DFT results

MACE-MPA-0 (machine-learned potential) gives trigonal palladium ditelluride [P-3m1, No. 164] ((0001) in-plane biaxial strain of +1.6%, no out-of-plane cell relaxation) an energy relative to the unstrained cell of 5.105 meV/atom and a mean in-plane stress, positive in tension of 1.961 GPa.